First-principles data

We ran DFT (r2SCAN) on orthorhombic VMnB<sub>3</sub> (Cmcm) and found that its G is 232 GPa and its Young's modulus of elasticity is 538 GPa. When hexagonal Sc<sub>2</sub>GaTe (P6<sub>3</sub>/mmc) is calculated with DFT (LDA), the G is 37 GPa and the Young's modulus of elasticity is 96 GPa. We ran DFT (r2SCAN) on tetragonal Mo<sub>4</sub>Cr (I4/m) and found that its G is 119 GPa and its Young's modulus of elasticity is 303 GPa. When La2NiBi4 (P-4m2) is calculated with DFT (r2SCAN), the G is 30 GPa and the Young's modulus of elasticity is 77 GPa.